tetragonal Zr2Ir2BiSb in P-4m2; PBEsol; theoretical smallest valence-to-conduction band gap at the same k-point: 1.039 eV
monoclinic NaZrO3 in C2/m; r2SCAN; me*: 1.47 m_e
tetragonal Ti2ZnGa in I4/mmm; HSE06; atomic volume: 15 Å³ per atom
monoclinic IrPtAl4 in C2/m; optB88-vdW; atomic volume: 15 Å³ per atom
orthorhombic ordered In0.25Ga0.75As in Amm2; PBEsol; lowest Γ-point phonon frequency excluding acoustic modes (imaginary reported as negative): 43.34 cm⁻¹; isotropic average of the lattice thermal conductivity tensor at 300 K: 18.28 W m⁻¹ K⁻¹; κl,avg (300 K, no isotope scattering): 18.42 W m⁻¹ K⁻¹
Ba4Se3Te in I4/mmm, -0.5% uniaxial strain along [110]; r2SCAN; ε(0): 13
wurtzite-kesterite Cu2ZnSiS4, +2.4% biaxial strain in the (100) plane, other dimensions held; HSE06; theoretical smallest valence-to-conduction band gap at the same k-point: 2.826 eV; vs measured: unstrained Cu2ZnSiS4 (wurtz-stannite, Pmn21): smallest direct gap = 3.48 eV (single crystal, E parallel to c, extrapolated to 0 K, piezoreflectance)
rhombohedral LaLuS2 in R-3m; HSE06; atomic volume: 22 Å³ per atom
orthorhombic Nb5Pd in Cmmm, +2% biaxial strain in the (010) plane; HSE06; DOS within ~0.2 eV of EF: 0.679 states/eV per atom; total energy per atom referenced to zero strain: 10.79 meV/atom; ⟨σ∥⟩ (tension positive): 4.797 GPa
rhombohedral Mg2Mn5STe6 in R3m; PET-OMat-S (machine-learned potential) (remark: not the ground state); heat of formation: -0.3 eV/atom
Ti2Pt3 in C2/m; EAM (force field); lowest Γ-point phonon frequency excluding acoustic modes (imaginary reported as negative): 92.85 cm⁻¹
triclinic NaGe2H3O5 in P1; HSE06; me*: 0.50 m_e
tetragonal BaSrCa2Li in P4/mmm, on the lattice of BaSrCa2Cu; PBEsol; DOS within ~0.2 eV of EF: 1.435 states/eV per atom; unscreened plasma energy averaged over polarisation directions: 1.855 eV; Drude ħω_p (ab-plane component): 1.840 eV; c-axis Drude plasma frequency: 1.884 eV; orientation-averaged ρλ product: 29.47 10⁻¹⁶ Ω m²; product of resistivity and electron mean free path in the ab plane: 29.97 10⁻¹⁶ Ω m²
cubic BaIn2O4 in Fd-3m; LDA (remark: doubtful: it includes the strain energy of another functional's geometry); heat of formation: -2.2 eV/atom
orthorhombic CuHg2AlSe2S2 in Fmm2; PET-OMAD-S (machine-learned potential); atomic volume: 23 Å³ per atom
tetragonal ScPt2Ag in I4/mmm; rev-vdW-DF2; atomic volume: 16 Å³ per atom
trigonal BaLaZn3In in P3m1; HSE03; DOS within ~0.2 eV of EF: 0.644 states/eV per atom
CaLi4P2 in R-3m; MACE-MPA-0 (machine-learned potential); elastic constant C44: 30.09 GPa; ν_VRH: 0.190; aggregate compressional wave velocity VP: 7.208 km/s; transverse sound velocity vt of the polycrystalline aggregate: 4.457 km/s; θD from elastic constants: 572.0 K
monoclinic ordered Mg0.5Cd0.5Te in Cm; r2SCAN0; atomic volume: 34 Å³ per atom
tetragonal AgGa3As2Te2 in P-4m2; r2SCAN; atomic volume: 27 Å³ per atom
Ga3Al4As7 in I-4m2; PBEsol; theoretical energy gap: 1.1 eV
monoclinic TiS2Br2 in C2/m; r2SCAN+D3(BJ)-ATM; heat of formation: -1.3 eV/atom
AlB2-type ZrB2 in P6/mmm; PBEsol; lowest Γ-point phonon frequency excluding acoustic modes (imaginary reported as negative): 461.7 cm⁻¹
tetragonal ordered Mg0.6Zn0.4O in I4/mmm; PBEsol; lowest Γ-point phonon frequency excluding acoustic modes (imaginary reported as negative): 115.1 cm⁻¹; isotropic average of the lattice thermal conductivity tensor at 300 K: 13.02 W m⁻¹ K⁻¹; in-plane (⊥ c) lattice thermal conductivity at 300 K: 14.27 W m⁻¹ K⁻¹; κl,avg (300 K, no isotope scattering): 13.29 W m⁻¹ K⁻¹